1. gas-phase reaction Sn(EtCp)2 → Sn(EtCp) + EtCp: a collision-limit estimate on CCSD(T)//PBE0-D3(BJ) (remark: not checked against measurements) upper bound on log10(k∞/s⁻¹) at 200 °C -9.6, upper bound on log10(k∞/s⁻¹) at 300 °C -4.3, upper bound on log10(k∞/s⁻¹) at 400 °C -0.6
2. gas-phase reaction MoCl5I → MoCl5 + I: a collision-limit estimate on r2SCAN-D4//PBE0-D3(BJ) (remark: not checked against measurements) upper bound on log10(k∞/s⁻¹) at 200 °C 12.9
3. gas-phase reaction Sb(CF3)3 → Sb(CF3)2 + CF3: a collision-limit estimate on r2SCAN-D4//PBE0-D3(BJ) (remark: not checked against measurements) upper bound on log10(k∞/s⁻¹) at 200 °C -3.5, upper bound on log10(k∞/s⁻¹) at 300 °C 0.5, upper bound on log10(k∞/s⁻¹) at 400 °C 3.3
4. the gas-phase reaction In(NMe2)2(OiPr) → In(NMe2)(OiPr) + NMe2: a collision-limit estimate on r2SCAN-D4//PBE0-D3(BJ) (remark: not checked against measurements) upper bound on log10(k∞/s⁻¹) at 200 °C 0.1, upper bound on log10(k∞/s⁻¹) at 300 °C 3.6, upper bound on log10(k∞/s⁻¹) at 400 °C 6.0
5. gas-phase reaction GaMe2(tBu) → GaMe2 + tBu: a collision-limit estimate on r2SCAN-D4//PBE0-D3(BJ) (remark: not checked against measurements) upper bound on log10(k∞/s⁻¹) at 200 °C -7.0, upper bound on log10(k∞/s⁻¹) at 300 °C -2.4, upper bound on log10(k∞/s⁻¹) at 400 °C 0.7
6. gas-phase reaction [LuCl3]2 → 2 LuCl3: a collision-limit estimate on ωB97M-V//PBE0-D3(BJ) (remark: not checked against measurements) upper bound on log10(k∞/s⁻¹) at 200 °C -5.7, upper bound on log10(k∞/s⁻¹) at 300 °C -1.4, upper bound on log10(k∞/s⁻¹) at 400 °C 1.6
7. gas-phase reaction PdMe2(cod) → PdMe2 + cod, cod: 1,5-cyclooctadiene: a collision-limit estimate on ωB97M-V//PBE0-D3(BJ) (remark: not checked against measurements) upper bound on log10(k∞/s⁻¹) at 200 °C 2.5, upper bound on log10(k∞/s⁻¹) at 300 °C 5.4, upper bound on log10(k∞/s⁻¹) at 400 °C 7.5
8. the gas-phase reaction V(SMe)4 → V(SMe)3 + SMe: a collision-limit estimate on PBE0-D3(BJ) (remark: not checked against measurements) upper bound on log10(k∞/s⁻¹) at 200 °C -8.3, upper bound on log10(k∞/s⁻¹) at 300 °C -3.5, upper bound on log10(k∞/s⁻¹) at 400 °C -0.1